Simulation summary

crystal	space group	functional	remark	result
hexagonal Ti-Rh-Ir compound TiRhIr	P6<sub>3</sub>/mmc	r2SCAN	-	absorption of a small sphere in water (400 to 700 nm) 6.2 μm²/μm³; absorption of a small sphere in water (700 to 1350 nm) 3.4 μm²/μm³
tetragonal K<sub>2</sub>TeCl<sub>4</sub>	I4/mmm	r2SCAN	-	r2SCAN gap without the coupling 2.22 eV
CaRh3SnSi	P-6m2	r2SCAN	-	volume 18.1 Å³ per atom
Fe2(HPO3)3	P63/m	r²SCAN+U	-	calculated band gap 3.07 eV
monoclinic rubidium silver protactinium selenide (Rb<sub>2</sub>AgPa<sub>2</sub>Se<sub>6</sub>)	C2/m	r²SCAN+rVV10 shifted to the HSE06 gap	-	calculated onset above band gap 0.04 eV; onset of direct absorption at 10 per μm 1.11 eV; direct absorption at 589 nm 0.58 per μm; efficiency of an ideal solar cell 0.5 μm thick by direct absorption 26.8 %
rhombohedral sodium mercury manganese bromide (Na<sub>2</sub>HgMnBr<sub>6</sub>)	R3	r²SCAN+U+rVV10 shifted to the HSE06 gap	-	refractive index at long wavelengths 2.00; electronic permittivity 4.02; refractive index at 589 nm 2.12; birefringence at long wavelengths 0.005; birefringence at 589 nm 0.019; onset of direct absorption at 1 per μm 2.97 eV
TlNF	P21/c	r²SCAN+rVV10	-	electrons per atom (filled shells, Tl 6s) 1.7; band centre from the valence band top (filled shells, Tl 6s) -2.24 eV; electrons per atom (filled shells, Tl 6p) 0.6; band centre from the valence band top (filled shells, Tl 6p) -2.45 eV; electrons per atom (filled shells, N 2p) 3.0; band centre from the valence band top (filled shells, N 2p) -5.92 eV
K3CeU2Se6	C2/m	r²SCAN+rVV10	-	nearest neighbours (U–Se) 2.96 Å; nearest neighbours (Ce–Se) 2.99 Å; nearest neighbours (K–Se) 3.29 Å
BaSrCe2O6	P21/m	r2SCAN	-	volume 16.6 Å³ per atom
cubic Ti-Mn-Ru-Rh compound TiMnRuRh	F-43m	r2SCAN	-	absorption of a small sphere in water (400 to 700 nm) 8.4 μm²/μm³; absorption of a small sphere in water (700 to 1350 nm) 3.5 μm²/μm³
Ca2Ga3Si	Pmm2	r2SCAN	-	permittivity at 633 nm (ε1) 21; permittivity at 633 nm (ε2) 15
Ag2IrF8	C2/m	r²SCAN+rVV10	-	states at the Fermi level per eV per atom of its element (Ag 4d) 0.42; states at the Fermi level per eV per atom of its element (Ir 5d) 2.32; states at the Fermi level per eV per atom of its element (F 2p) 0.20
trigonal BiAlTeO<sub>6</sub>	P312	r2SCAN	-	electron mass (in the ab plane) 0.65 m_e; electron mass (along c) 0.83 m_e
monoclinic calcium palladium silicide (Ca<sub>3</sub>Pd<sub>4</sub>Si<sub>2</sub>)	C2/m	r2SCAN	-	elastic constant (C11) 98.0 GPa; elastic constant (C12) 58.9 GPa; elastic constant (C13) 51.4 GPa; elastic constant (C22) 153 GPa; elastic constant (C23) 75.6 GPa; elastic constant (C33) 118 GPa
tetragonal calcium iridium arsenide (CaIrAs)	I4<sub>1</sub>md	r2SCAN	-	mean Bader charge (Ca) 1.45 e; mean Bader charge (Ir) -1.03 e; mean Bader charge (As) -0.42 e
orthorhombic Sr<sub>2</sub>Pa(SH)S<sub>4</sub>	Cmc2<sub>1</sub>	r2SCAN	-	energy above hull 0.0 meV/atom; cohesive energy 4.84 eV/atom; density 4.41 g/cm³; formation energy with spin-orbit coupling -1.835 eV/atom
orthorhombic PbTiOF<sub>4</sub>	Pbcm	r²SCAN+rVV10	-	mean Bader charge (Pb) 1.66 e; mean Bader charge (Ti) 2.45 e; mean Bader charge (O) -1.13 e; mean Bader charge (F) -0.74 e
AlBr3·6H2O	R-3c	r²SCAN+rVV10	-	electron mass (in the ab plane) 0.39 m_e; electron mass (along c) 0.43 m_e
rhombohedral copper rhodium fluoride (CuRhF<sub>6</sub>)	R-3	r2SCAN	-	elastic constant (C11) 91.5 GPa; elastic constant (C12) 12.8 GPa; elastic constant (C13) 47.4 GPa; elastic constant (C33) 124 GPa; elastic constant (C44) 57.4 GPa; elastic constant (C14) -23.5 GPa
tetragonal Y-Co-Al compound YCoAl<sub>5</sub>	P4/mmm	r2SCAN	-	shear modulus 78.9 GPa; Young's modulus 187 GPa; Poisson ratio 0.19; density 3.93 g/cm³; hydrostatic bulk modulus 99.9 GPa; universal anisotropy index 0.03
monoclinic C<sub>8</sub>H<sub>16</sub>N<sub>2</sub>S<sub>4</sub>	P2<sub>1</sub>/c	r²SCAN+rVV10	-	energy above hull 140 meV/atom; cohesive energy 4.12 eV/atom; density 1.50 g/cm³
NaAmS2	R-3m	r2SCAN	-	net moment 1.50 μB per atom
cubic Rb<sub>2</sub>KYF<sub>6</sub>	-	r2SCAN	-	electron density of states mass 0.54 m_e; effective density of conduction states at 300 K 9.9e+18 per cm³; distance to the next conduction band 2.25 eV; hole mass 7.8 m_e; hole density of states mass 26 m_e; effective density of valence states at 300 K 3.3e+21 per cm³
tetragonal Ca-Pt-Ag compound Ca<sub>3</sub>Pt<sub>2</sub>Ag	P4/mmm	r2SCAN	metallic, and in good metals electrons carry most of the heat	bulk over shear modulus 2.17; longitudinal sound speed 3.59 km/s; transverse sound speed 1.92 km/s; mean sound speed 2.14 km/s; Debye temperature 227 K; minimum lattice thermal conductivity 0.52 W/(m K)